Simulation summary

Within RPBE on rescaled r2SCAN geometries, the Cu_Ru + C_i defect complex in ruthenium metal [P6<sub>3</sub>/mmc] (cell with 96 lattice sites, defect–defect distance 3.31 Å, 3 bridging host atoms, C 6-fold coordinated to Ru) (remark: not checked against measurements) is found to have a binding energy (positive if they attract) of 0.149 eV.

The defect pair formed by two off-centre O-on-Ni substitutionals in nickel monosilicide [Pnma] (MnP-type lattice, 96-site supercell, 2.31 Å apart on sites 2.65 Å apart, with 1 host neighbour(s) in common, each O next to 3 Si) was studied in RPBE on rescaled r2SCAN geometries (remark: not checked against measurements; may include binding to the vacancy beside O), where its binding energy (positive if they attract) equals 1.348 eV.

The Ru–Ru solute pair (both atoms on Mo lattice sites) in molybdenum [Im-3m] (4.44 Å pair in a 108-site cell, parent sites 4.46 Å apart, 2 host atoms common to both first shells) was studied in RPBE on rescaled r2SCAN geometries (remark: the same calculation in r2SCAN missed its lab check on indium's pairs in Cu and Ag), where its binding energy (positive if they attract) equals -0.030 eV.

Within DFT-r2SCAN, the Mg_Cu–P_Cu defect pair in copper [Fm-3m] (3.58 Å pair in a 108-site cell, parent sites 3.57 Å apart, 4 host atoms common to both first shells) (remark: this method missed its lab check on indium's pairs in Cu and Ag; may not be converged with the k-mesh) is found to have a binding energy (positive if they attract) of -0.009 eV.

one Ca atom on suspended single-layer 1H-MoSe<sub>2</sub> with one O substituting for Se on the upper side was studied in HSE06+rVV10 on r2SCAN+rVV10 geometries (remark: the same calculation in r2SCAN+rVV10 missed its lab check), where its binding energy (at its deepest site, against the free atom, positive if bound) equals 2.39 eV, its energy relative to the free atom (at the transition state for passing through) equals 1.54 eV, its energy relative to an adatom on the pristine sheet (at its deepest site) equals -1.17 eV and its energy relative to an adatom on the pristine sheet (at the transition state for passing through) equals 2.76 eV.

Within rev-vdW-DF2 on r2SCAN+rVV10 geometries, Y single atom + V_S(top) in free-standing 1T-TiS<sub>2</sub> monolayer (remark: the same calculation in r2SCAN+rVV10 missed its lab check) is found to have a binding energy (at its deepest site, against the free atom, positive if bound) of 5.91 eV, an energy relative to the free atom (at the transition state for passing through) of -4.09 eV, an energy relative to an adatom on the pristine sheet (at its deepest site) of 0.50 eV and an energy relative to an adatom on the pristine sheet (at the transition state for passing through) of 2.32 eV.

Within RPBE on r2SCAN+rVV10 geometries, one Sc adatom on free-standing monolayer 1T-PtSe<sub>2</sub> with one Pt vacancy (remark: the same calculation in r2SCAN+rVV10 missed its lab check; may not be converged; the atom pulls one of the sheet's from its place; a much deeper state that heals the lattice may be missing) is found to have a binding energy (at its deepest site, against the free atom, positive if bound) of 8.84 eV and an energy relative to an adatom on the pristine sheet (at its deepest site) of -5.30 eV.

Within PBEsol on rescaled r2SCAN geometries, the interstitial N-N pair in cobalt metal [Fm-3m] (pair at 2.61 Å in a cell of 108 lattice sites, bridged by 2 host atoms, 6 Co in the first shell of each N) (remark: not checked against measurements) is found to have a binding energy (positive if they attract) of -0.275 eV.